Task: estimate the BEEF-vdW on rescaled rev-vdW-DF2 geometries result for one Ag_Si substitutional defect in the outermost atomic plane of the C49-TiSi<sub>2</sub>(021) surface with Si termination (a shortest, c intermediate, b longest axis) (remark: the same calculation in rev-vdW-DF2 missed its lab check on pure metals; the real surface would probably be partly covered by its own adatoms).
Answer: substitution energy (Ag taken from solid Ag, Si returned to solid Si) 0.34 eV and segregation energy (from the like site 5.4 Å deep, negative if this site is favored) -1.53 eV

Q: What does r²SCAN+rVV10 on rescaled rev-vdW-DF2 geometries give for Mo(111) with one top-layer Mo atom replaced by Sb (remark: the same calculation in rev-vdW-DF2 missed its lab check on pure metals)?
A: The substitution energy (Sb taken from gaseous SbH3 minus 3/2 H2, Mo returned to solid Mo) is -3.80 eV and the segregation energy (from the like site 5.2 Å deep, negative if this site is favored) is -3.48 eV.

Task: estimate the r²SCAN+rVV10 on rescaled rev-vdW-DF2 geometries result for one Pd atom filling a single Ta vacancy 4.2 Å beneath the Si-terminated (10-12) facet of TaSi<sub>2</sub> (remark: the same calculation in rev-vdW-DF2 missed its lab check on pure metals).
Answer: substitution energy (Pd taken from solid Pd, Ta returned to solid Ta) 2.09 eV